First-principles data

Within r2SCAN, LiSrSnN (space group I4mm) is found to have a width of hyperbolic range of 1.31 eV and a mean interband ε2 from 800 to 2500 nm of 8.5.